Task: estimate the HSE06 result for the point defect Au$_\text{Al}$ in sapphire (alumina) (charge -1, spin 1/2, about C1 symmetry, nucleus: O with 3 Al at 1.77 to 1.88 Å and 1 Au at 2.15 Å, 2.15 Å from the atom with the most spin).
Answer: isotropic ¹⁷O hyperfine coupling a 6.54 MHz, axial ¹⁷O hyperfine coupling b (A∥ = a + 2b) 1.05 MHz, quadrupole coupling eQVzz/h of ¹⁷O 2.03 MHz, field-gradient asymmetry η 0.72, net spin on the atom (in its Voronoi cell) -0.006 electrons and net s spin on the atom (in its PAW sphere) -0.001 electrons